compound; case; theory; remark; result
tetragonal HfO2:Sc,Mo (P42/nmc, 12.5% Sc and 6.25% Mo relative to all cations); fully relaxed, single Hf26Sc4Mo2O64 SQS; r2SCAN+rVV10; the tetragonal cell is distorted, and is tetragonal only on average; "mean Born effective charge of Sc 4.04 e; mean Born effective charge of Hf 5.31 e; mean Born effective charge of Mo 6.12 e; mean Born effective charge of O -2.60 e"
Sc-substituted m-phase Hf0.25Zr0.75O2 (P21/c) with a Sc cation fraction of 12.5% and a compensating O-vacancy fraction of 3.12%; fully relaxed, single Zr21Hf7Sc4O62 SQS; r2SCAN+rVV10; -; "mean Born effective charge of Sc 3.90 e; mean Born effective charge of Zr 5.21 e; mean Born effective charge of Hf 5.13 e; mean Born effective charge of O -2.59 e"